DFT results

rev-vdW-DF2 gives Ti(CH2) adsorbed on Si/Ti-terminated Ti5Si3(0001) (remark: the program warned about an electronic state) a maximum C–H bond distance in the adsorbate of 1.17 Å.
rev-vdW-DF2 predicts that Ti(CH₂)Cl₃ adsorbed on the (131) surface of C54-phase TiSi₂ with mixed Si/Ti termination (lattice parameters a < b < c) (remark: some starts fell apart, so it may be short-lived) has a maximum C–H bond distance in the adsorbate of 1.11 Å and a maximum Ti–Cl bond distance in the adsorbate of 2.49 Å.
rev-vdW-DF2 gives C2H6 adsorbed on Ir(100) a maximum C–H bond distance in the adsorbate of 1.12 Å and an intramolecular C–C bond length of the adsorbed species of 1.52 Å.